Calculated properties

Task: estimate the DFT-r2SCAN result for a neutral Au-site vacancy (V(Au)) (next to 9 Au and 3 Sn) in ζ′-SnAu5 (supercell of 24 atoms) (remark: doubtful).
Answer: DOS near E_F (about ±0.4 eV) 0.298 states/eV per atom

Task: estimate the DFT (LDA) result for Cl substituting for S in FeIn2S4 in I41/amd (1 in 16).
Answer: DOS near E_F (about ±0.4 eV) 0.423 states/eV per atom, spin polarization near the Fermi level -94.44 %, net magnetic moment of the simulation cell (spin only) 15 μB and largest atomic spin magnetic moment 3.107 μB

Q: What does DFT (LDA) give for P substituting for Te in TaMoSe3Te in P3m1 (1 in 4)?
A: The DOS near E_F (about ±0.4 eV) is 0.441 states/eV per atom.

Q: What does DFT-PBE give for Co2Mo in I4_1/amd, No. 141 (with -1.2% equibiaxial strain applied parallel to (001))?
A: The DOS near E_F (about ±0.4 eV) is 1.513 states/eV per atom, the spin polarization near the Fermi level is -18.34 % and the largest atomic spin magnetic moment is 0.669 μB.